formula & space group & system & theory & remark & result \\
\hline
zinc-blende SiGe & - & B_Ge–O_i pair, chemically ordered alloy, most stable configuration at every charge state & DFT-HSE06 & not checked against measurements & ΔE_form at ε_vol = -1.5% (hydrostatic), q = -1, E_F at VBM -40 meV; ΔE_form at ε_vol = +1.5% (hydrostatic), q = -1, E_F at VBM 37 meV; change in defect formation energy at -2% biaxial strain in the (001) plane, most favorable orientation, charge state -1, Fermi level at the VBM -174 meV; change in defect formation energy at +2% biaxial strain in the (001) plane, most favorable orientation, charge state -1, Fermi level at the VBM -111 meV; formation enthalpy change of the defect in charge state -1 with uniaxial loading along [110] to -1% strain, preferred orientation, Fermi energy at the valence-band edge -144 meV; formation enthalpy change of the defect in charge state -1 with uniaxial loading along [110] to +1% strain, preferred orientation, Fermi energy at the valence-band edge -80 meV \\
bare (001) surface of monoclinic HfO2 & - & etch step HCl(g) → Cl (on 2 Hf) + H (on 1 O) (HCl splitting its H-Cl bond, starting over Hf and O), 1.06 nm^2 surface supercell & rev-vdW-DF2//r2SCAN+rVV10 & not checked against measurements; the surface is metastable, as it has a lower form & reaction energy from the separated reactants to the product -1.99 eV \\
CH3C(CH)N adsorbate on Mo(321) & - & - & rev-vdW-DF2 & - & net adsorbate charge (Bader partitioning of the electron density) -1.35 e; ΔΦ upon adsorption (1 adsorbate per 1.11 nm²) -0.31 eV; maximum harmonic vibrational wavenumber of the adsorbate 3042 cm-1 \\
bare (111)-oriented platinum surface & - & surface Pt atom (bonded to 9 Pt, and to Si of the adsorbate; 0.2 Å above the adsorbate-free surface's top heavy atom) beside the adsorbed product of the step SiMe3(NMe2) → SiMe3* + NMe2*, coverage 0.94 × 10¹⁴ cm⁻² & r2SCAN on r2SCAN+rVV10 geometries & the program warned about the relaxation's electronic state; the product may have lower forms & initial-state Bader charge of Pt (no core hole) -0.53 e; Pt Bader charge (core-hole state, incl. hole charge) -0.41 e \\
single Na atom on freestanding InSe monolayer with one Se vacancy in the top Se layer & - & - & r2SCAN+rVV10 & this method missed its lab check & E_ads at the most favorable site, referenced to the isolated atom, positive for binding 2.11 eV; energy at the top of the pass-through barrier, relative to the atom far from the sheet 0.19 eV; energy relative to bulk Na at its deepest site -0.98 eV; energy relative to bulk Na at the transition state for passing through 1.32 eV; energy change from an adatom on the pristine sheet to the most stable site -0.83 eV; E_TS for penetration vs. adatom on the pristine sheet 1.47 eV \\
β-silicon nitride & - & Si_N–V_N pair, N sites with 3 Si ligands, mean bond length 1.73 Å, and 3 Si ligands, mean bond length 1.74 Å, net spin moment 0 μB when the charge is +2 and 1 μB when it is +1, metastable geometry at charge +1 & HISS & such values missed their lab check & vertical photoluminescence energy for electron capture at charge +2 2.23 eV; vertical optical transition energy for electron ionization at q = +1 4.24 eV; vertical emission energy for radiative hole capture at charge state +1 2.39 eV; vertical valence-band-to-defect transition energy, initial charge +2 4.39 eV \\
bare (111)-oriented iridium surface & - & surface Ir atom (bonded to 9 Ir, and to C and Ru of the adsorbate; level with the adsorbate-free surface's top heavy atom) beside reacted Ru(EtCp)2 (split into C14H17Ru (on Ir) and H (on Ir)), coverage 0.98 × 10¹⁴ cm⁻² & r2SCAN+rVV10 & other products may be lower & shortest Ir–Ir bond 2.67 angstrom; maximum Ir–Ir bond length 2.85 angstrom; distance from surface Ir to the bonded C atom of the adsorbate 2.19 angstrom; distance from surface Ir to the bonded Ru atom of the adsorbate 2.58 angstrom \\
silicon-I & - & C_Si–Zn_Si pair, charge state 0, C_3v symmetry & DFT-r2SCAN & another spin is lower in r2SCAN & average C–Si bond length (3 bonds of the defect C, 64-site supercell, single k-point) 1.953 angstrom; total spin moment m_spin 2 Bohr magnetons \\
reaction Rh(EtCp)(chd)(g) + 2 HCHO(g) → Rh(s) + C6H6(g) + 7/2 C2H2(g) + 2 CO(g) + 4 H2(g) & - & chd: 1,3-cyclohexadiene & ωB97M-V with measured sublimation enthalpies & this method missed its lab check & ΔH_rxn(298 K) 7.21 eV \\
SiHN(C(CH3)(NCH(CH3)2))(CH(CH3)2) on the silicon-terminated face of (111)-oriented CoSi2 & - & - & RPBE//rev-vdW-DF2 & the same calculation in rev-vdW-DF2 missed its lab check & formation energy referenced to gas-phase CH4, NH3, SiH4 and H2 8.09 eV \\
SiMe2Cl2 adsorbed on bare Ru(0001) & - & adsorbed without dissociation, 0.99/nm² & rev-vdW-DF2 & the same calculation in r2SCAN+rVV10 missed its lab check; at best metastable, as a reacted form is lower in r2SCAN+rVV10 & E_ad (negative values indicate attraction to the surface) -0.71 eV \\
BN & F-43m & interstitial Mg, charge +2, no free-carrier scattering, 1e20 defects/cm³ & r2SCAN + T-matrix and Boltzmann transport & this method missed its lab check on dopants that give free carriers; the defect's scattering is probably a little low & ⟨τ_ph-def⁻¹⟩ at 3 THz (IFC perturbation only) 0.94 ns⁻¹; ⟨τ_ph-def⁻¹⟩ at 4 THz (IFC perturbation only) 3.2 ns⁻¹; ⟨τ_ph-def⁻¹⟩ at 6 THz (IFC perturbation only) 21 ns⁻¹; ⟨τ_ph-def⁻¹⟩ at 8 THz (IFC perturbation only) 95 ns⁻¹; ⟨τ_ph-def⁻¹⟩ at 12 THz (IFC perturbation only) 410 ns⁻¹; ⟨τ_ph-def⁻¹⟩ at 16 THz (IFC perturbation only) 170 ns⁻¹ \\
clean NiAl(110) surface & - & surface Al atom (bonded to 6 Ni and 3 Al, and to Cl of the adsorbate; 0.1 Å above the adsorbate-free surface's top heavy atom; one of 4 alike) beside intact adsorbed HfCl4, coverage 1.08 × 10¹⁴ cm⁻² & r2SCAN on r2SCAN+rVV10 geometries & - & initial-state Bader charge of Al (no core hole) 1.67 e; Al Bader charge (core-hole state, incl. hole charge) 0.13 e \\
bare Cu(111) & - & reaction RuO4 → RuO3* + O*, 0.88 nm² cell, gas at 10 Pa & transition-state theory on rev-vdW-DF2//r2SCAN+rVV10 & this method missed its lab check on sticking probabilities; a higher saddle may lie on the way; the product can fall back, so it assumes a further step that takes 1 s & log10(r_net / s⁻¹) per site at 150 °C, competing reactions neglected -3.9; log10(r_net / s⁻¹) per site at 250 °C, competing reactions neglected -3.1; log10(r_net / s⁻¹) per site at 350 °C, competing reactions neglected -2.5; log10(r_net / s⁻¹) per site at 450 °C, competing reactions neglected -2.1 \\
Si2N2O & Cmc21 & vacancy of N next to a vacancy of Si, charge 0, spin 1/2, about C1 symmetry, nucleus: Si with 1 O at 1.62 Å and 3 N at 1.72 to 1.74 Å, 4.26 Å from the atom with the most spin & DFT-HSE06 & the isotropic part lacks core polarization & ²⁹Si HFC A_xx (principal value of smallest magnitude) 1.43 MHz; intermediate-magnitude principal value of the ²⁹Si hyperfine tensor 1.84 MHz; largest-magnitude principal component of A(²⁹Si) 2.00 MHz \\
Ti(CH3)Br3 adsorbed on Al-terminated Al3Ti(110) & - & - & rev-vdW-DF2 & this method missed its lab check & formation energy referenced to solid Ti and gas-phase HBr, CH4 and H2 -5.22 eV \\
gaseous ZrCl4(NMe3)⁻ & - & doublet, anion of: tetrachloro(trimethylamine)zirconium & ωB97X-D3(BJ) & - & max. Hirshfeld spin on any one Cl atom 0.06; Hirshfeld spin population on the trimethylamine ligand 0.04 \\
bare W(110) & - & C atom (bonded to 2 O, and to 2 W of the surface) of intact adsorbed CO2, coverage 0.88 per nm² & PBEsol ΔSCF on r2SCAN+rVV10 geometries & not checked against measurements; at best metastable, as a reacted form is lower & ΔBE(C 1s) vs. C bonded to 2 O in gas-phase CO2, after adding the work function Φ of the adsorbate-free surface -6.52 eV \\
HfF4(100) & - & reaction Hf(NMe2)* + F* + HNMe2(g) → Hf(NMe2)2* + HF(g) at a top Hf atom (originally bonded to 6 F), 1.52 nm² cell & rev-vdW-DF2//r2SCAN+rVV10 & not checked against measurements; a state may be metastable & ligand-uptake reaction energy 1.00 eV \\
a-Al2O3 with a surface OH coverage of 7.2 per nm² & - & reaction [C5H9O2]* + Mo(CO)6 → [C5H9O2]Mo(CO)5* + CO at a full inhibitor layer of pivalic acid (bound by tBuCOOH + OH* → C5H9O2* + H2O; 3.6 per nm²), less one molecule per cell,, 1.11 nm² surface unit cell, gas-phase pressure of 10 Pa & transition-state theory on r2SCAN+rVV10 & not checked against measurements; one patch of a glass that a learned potential made; the slab has a lower form; with estimated vibrations & common logarithm of k_des in s⁻¹ for the volatile product at 250 °C 12.7; base-10 logarithm of the reactive sticking coefficient, 250 °C -16.3 \\
alpha-quartz germanium dioxide & - & Ru_Ge defect & DFT-r2SCAN & - & nearest-neighbour distance d_NN of Ru (neighbour: O), charge -1 1.94 angstrom; Ru displacement from the ideal lattice site, charge state -1 0.66 angstrom; nearest-neighbour distance d_NN of Ru (neighbour: O), charge -2 1.83 angstrom; Ru displacement from the ideal lattice site, charge state -2 0.71 angstrom \\
clean ruthenium (0001) versus OH-terminated amorphous TiO2 (4.1 OH/nm²) & - & initial uptake of tetrakis(dimethylamido)titanium after the inhibitor (dimethylamino)trimethylsilane (100 Pa; a layer with a one-molecule gap in each cell wherever it stays), under 10 Pa of precursor & transition-state theory on optB88-vdW//r2SCAN+rVV10 (no better than guessing on published processes) & r2SCAN+rVV10 missed its lab check on sticking probabilities; first steps on ideal surfaces, not a film's selectivity; one patch of a glass that a learned potential made; this approach missed its lab check on selectivity; uptake on Ru(0001) may be too high; uptake on TiO2 may be too high & log10 of the ratio of the uptake rate on Ru(0001) to that on TiO2 at 150 °C 0.0; log10 of the ratio of the uptake rate on Ru(0001) to that on TiO2 at 250 °C 0.0; log10 of the ratio of the uptake rate on Ru(0001) to that on TiO2 at 350 °C 0.2 \\
amorphous In-Ga-Zn-O (In:Ga:Zn = 2:2:1) & - & metal atom (of those within 4 Å) whose 1s level changes most at interstitial H (charge +1) & r2SCAN ΔSCF & not checked against measurements; a learned potential made the glass; without the cell's charged background, about 0.2 eV higher per unit of positive charge; some sites include a lasting rearrangement of the glass & highest Zn 2p core-level shift among 10 Zn sites, relative to the mean Zn 2p binding energy of the defect-free film 0.68 eV \\
zinc-blende gallium phosphide & - & Si_Ga defect, defect charge of +1 & DFT-r2SCAN & - & Si-P bond length (4 nearest P atoms) 2.28 angstrom; Si–P bond-stretching stiffness for each of the 4 P atoms closest to Si 7.1 eV/Å² \\
amorphous In-Ga-Zn-O (In:Ga:Zn = 4:2:3) & - & O atom (bonded to 3 In and 1 Zn; 3.56 Å from the defect) at an O vacancy holding one H (charge -1; as H on metal; the missing O was bonded to 1 In, 1 Ga and 1 Zn; nearest metals Zn at 1.8 Å, In at 1.8 Å, In at 2.8 Å, In at 2.9 Å and Ga at 3.1 Å) & DFT-r2SCAN & such values missed their lab check; a learned potential made the glass; metals trap two of the electrons, and in HSE06 such forms are almost never as stable as charge +1 & electric quadrupole coupling constant C_Q of the O-17 nucleus -2.94 MHz; η_Q 0.38 \\
niobium disilicide & P6_222, No. 180 & Nb_i defect & DFT-r2SCAN & not checked against measurements & activation volume of migration along the c axis 1.3 Å3; effective attempt frequency from the Vineyard formula, c direction 100 THz; absolute value of the imaginary vibrational frequency at the transition state for the jump along the c axis 1.9 THz \\
Si–O scission by 2 HF(aq) in the SiF3-OSiH3 cluster representing SiO2 & - & associative reaction path, 1 M etchant as a preformed complex, 3 added explicit waters & ωB97M-V/SMD//B3LYP-D4 & this method missed its lab check & maximum Gibbs energy rise from the reactants or any minimum to a later transition state at 25 °C 28.5 kJ/mol; log10(k_Eyring/s⁻¹) per bond at 25 °C with 1 mol/L pre-associated etchant 7.8 \\
bare cubic TaN(100), distorted & - & MoF6 adsorbed, simulation cell cross-section 1.54 nm² & optB88-vdW//r2SCAN+rVV10 & not checked against measurements; a structure isn't fully relaxed; its electronic state is in doubt; the ideal slab's distortion is peculiar to this cell & non-dissociative adsorption energy (negative if bound) -5.11 eV \\
Cu3Al & Pmmn, No. 59 & substitutional Al on the Cu sublattice paired with a single Cu vacancy, with b the longer of the a and b axes & DFT-PBEsol & the same calculation in r2SCAN missed its lab check on diffusion in compounds; a lower path may exist & activation energy for migration along [100] 0.85 eV; E_a for diffusion ∥ a, including the formation energy, stoichiometric material at 300 °C 2.21 eV; migration barrier along the a axis relative to the lowest metastable state on the path 0.77 eV; migration energy along the b axis 0.82 eV; activation energy Q for diffusion ∥ b, defect formation energy plus migration barrier, stoichiometric compound at 300 °C 2.18 eV; migration energy along b, referenced to the lowest-energy metastable state on the migration path 0.74 eV \\
amorphous In-Ga-Zn oxide (In:Ga:Zn = 1:3:2) & - & O atom (bonded to 2 Ga and 1 Zn; 3.15 Å from the defect) at an O vacancy holding one H (charge +1; as H on metal; the missing O was bonded to 3 Ga; nearest metals Ga at 1.7 Å, Ga at 2.0 Å, Ga at 2.2 Å, Ga at 3.5 Å and Ga at 3.5 Å) & HSE06 on r2SCAN geometries & such values missed their lab check; a learned potential made the glass & electric quadrupole coupling constant C_Q of the O-17 nucleus 5.77 MHz \\
free-standing wurtzite (P6_3mc) ZnO(0001) slab with 10 cation layers & - & clean surface & r2SCAN+rVV10 & not checked against measurements; unsure, as the film's gap is nearly or fully closed in r2SCAN+rVV10; rough & triplet–singlet energy difference (positive when the singlet is lower) 2.2 eV \\
gas-phase dissociative ionization e⁻ + Co(tBu-dad) → Co⁺ + tBu-dad + 2 e⁻ & - & tBu-dad: 1,4-di-tert-butyl-1,4-diazabutadiene & ωB97M-V//ωB97X-D3(BJ) & not checked against measurements; a ground state's spin is unsure & thermochemical reaction threshold ΔE(0 K) 9.35 eV \\